{"compound": "β-Si3N4(0001) surface with OH and NH densities of 6.0 and 6.0 nm⁻², respectively", "system": "reaction O-H* + Mo(C6H6)2 → O-Mo(C6H6)(C6H6·H)*, 1.50 nm² cell, gas at 10 Pa", "method": "transition-state theory on r²SCAN+rVV10", "remark": "this method missed its lab check on sticking probabilities; a lower path may exist; the slab has a lower form", "Arrhenius activation energy of the surface reaction starting from the adsorbed state at 250 °C [eV]": 1.55, "log10 of the prefactor of the reaction from the adsorbed state in s⁻¹ at 250 °C": 12.6, "log k (base 10, k in s⁻¹) for the surface reaction from the adsorbed state at 250 °C": -2.4, "common logarithm of the rate coefficient for the reverse process (per second) at 250 °C": 2.9}
{"compound": "unsupported 6-cation-layer (001) slab cleaved from ferroelectric o-HfO2 (Pca21)", "system": "polar axis c, with 1 × (3 O replaced by 2 N) on each face per 26 Å² cell, faces named by its polarization as cut", "method": "r²SCAN+rVV10", "remark": "not checked against measurements; the film left that phase as it relaxed, and what it became depends on the search; the k-mesh can miss a band edge", "ionization potential of the positively poled surface [eV]": 7.00, "IP (P⁻ surface) [eV]": 5.62, "electron affinity of the positive polar surface [eV]": 3.99, "depth of the conduction band minimum below the vacuum level of the negative polar face [eV]": 2.61, "theoretical band gap (counting any surface states) [eV]": 3.00}
{"compound": "amorphous Ta2O5 with 4.7 OH per nm²", "system": "reaction O-H* + Hf(MeCp)2Me(OMe) → O-Hf(MeCp)2Me* + MeOH (Hf(MeCp)2Me(OMe) = methoxo(methyl)bis(methylcyclopentadienyl)hafnium), 1.27 nm² cell", "method": "HSE06-D3(BJ)//r²SCAN+rVV10", "remark": "r2SCAN+rVV10 missed its lab check on barriers; one patch of a glass that a learned potential made; the adsorbed molecule has a nearly broken bond; the slab has a lower form", "activation energy from the adsorbed state [eV]": 0.75}
{"compound": "polar orthorhombic (Pca21) Hf0.5Zr0.5O2 with Er on 6.25% of the cation sites and compensating vacancies on 1.56% of the O sites", "system": "stress-free, one quasi-random Hf15Zr15Er2O63 cell", "method": "r²SCAN+rVV10", "V per cation [Å³]": 33.83, "average anion off-centring along the polar direction, relative to the fluorite sites [angstrom]": 0.272}
{"compound": "an extra Cl atom in amorphous Ta2N", "system": "mean over cells, without zero-point energy", "method": "RPBE on rescaled r²SCAN geometries", "remark": "not checked against measurements; a saddle's energy may be too low, if the glass itself settled; an unconverged hop may be higher; a cell of the glass isn't fully settled; for H in metallic glasses such barriers are mostly above the measured ones; a learned potential made the glass", "permeation activation energy (per atom, referenced to gas-phase Cl2) [eV]": 3.09}
{"compound": "single interstitial Na atom in a-SrTiO3", "system": "charge +1, mean over cells", "method": "DD-PBE0 on r²SCAN geometries", "remark": "not checked against measurements; a learned potential made the glass", "migration barrier over 10 Å from the lowest-energy site [eV]": 1.52}
{"compound": "a free-standing (100) film of 8 cation layers cut from tetragonal (P42/nmc) ZrO2", "system": "indexed on a 3.6 × 3.6 × 5.2 Å cell, with 3 × (O replaced by 2 F) on each face per 37 Å² cell", "method": "LDA on r²SCAN+rVV10 geometries", "remark": "not checked against measurements; it may have no barrier to the lower form; only metastable", "γ_surf (mean of both faces, relative to the crystal and free HF and H2O at 0 K) [J/m^2]": -0.83, "energy measured from bulk monoclinic (P21/c) and reservoirs of free HF and H2O at 0 K [meV per cation]": -187.7, "absolute electrostatic potential energy difference between the vacuum regions on either side of the slab [eV]": 0.11}
{"compound": "indium gallium zinc oxide (ZnInGaO4)", "space_group": "R3m, No. 160", "system": "Na-for-In substitution, ordered model, charge -2, no free-carrier scattering, 1e20 defects/cm³, averaged over directions", "method": "PBEsol (partly with r²SCAN force constants) + T-matrix and Boltzmann transport", "remark": "the same calculation in r2SCAN missed its lab check on dopants that give free carriers; the defect's scattering is probably a little low; the change in the bonds probably reaches beyond the atoms calculated; the real, disordered material conducts heat much less well", "lattice thermal conductivity at 300 K with defect scattering from force-constant changes only [W/(m K)]": 18.6}